rhombohedral RbScS₂ (rubidium scandium sulfide) (#166) by r2SCAN+SOC => spin splitting ΔEVB 0.00 meV, valence-band spin-splitting strength αv 0.00 eV Å, spin splitting of the conduction band 0.00 meV, CB spin-splitting coefficient α 0.00 eV Å
monoclinic C₃H₆N₄O₅ (#14) by r2SCAN+SOC => spin splitting ΔEVB 0.00 meV, valence-band spin-splitting strength αv 0.00 eV Å, spin splitting of the conduction band 0.00 meV, CB spin-splitting coefficient α 0.00 eV Å
tetragonal In₂ZnGeN₄ (#121) by r2SCAN+SOC => spin splitting ΔEVB 0.00 meV, spin splitting of the conduction band 0.00 meV
BaGaSbO5 (C2/c) by r2SCAN+SOC => spin splitting ΔEVB 0.00 meV, valence-band spin-splitting strength αv 0.00 eV Å, spin splitting of the conduction band 0.00 meV, CB spin-splitting coefficient α 0.00 eV Å
orthorhombic TlCu₂NbS₄ (thallium copper niobium sulfide) (#40) by r2SCAN+SOC => spin splitting ΔEVB 0.00 meV, spin splitting of the conduction band 140 meV, CB spin-splitting coefficient α 0.94 eV Å
monoclinic PbN₂Br₂ (#12) by r2SCAN+SOC => spin splitting ΔEVB 0.00 meV, valence-band spin-splitting strength αv 0.00 eV Å, spin splitting of the conduction band 0.00 meV, CB spin-splitting coefficient α 0.00 eV Å
monoclinic Pd₂SnO₆ (palladium tin oxide) (#12) by r2SCAN+SOC => spin splitting ΔEVB 0.00 meV, valence-band spin-splitting strength αv 0.00 eV Å, spin splitting of the conduction band 0.00 meV, CB spin-splitting coefficient α 0.00 eV Å
BaSn2O3 (Cmcm) by r2SCAN+SOC => spin splitting ΔEVB 0.00 meV, valence-band spin-splitting strength αv 0.00 eV Å, spin splitting of the conduction band 0.00 meV, CB spin-splitting coefficient α 0.00 eV Å
monoclinic Rb₂HgC₂O₆ (#12) by r2SCAN+SOC => spin splitting ΔEVB 0.00 meV, valence-band spin-splitting strength αv 0.00 eV Å, spin splitting of the conduction band 0.00 meV, CB spin-splitting coefficient α 0.00 eV Å
monoclinic C₈H₅F (#4) by r2SCAN+SOC => spin splitting ΔEVB 0.00 meV, spin splitting of the conduction band 0.00 meV
monoclinic C₇H₁₅NO₅ (#4) by r2SCAN+SOC => spin splitting ΔEVB 0.00 meV, spin splitting of the conduction band 0.00 meV
monoclinic Ca₂Hf₃S₈ (calcium hafnium sulfide) (#12) by r2SCAN+SOC => spin splitting ΔEVB 0.00 meV, valence-band spin-splitting strength αv 0.00 eV Å, spin splitting of the conduction band 0.00 meV, CB spin-splitting coefficient α 0.00 eV Å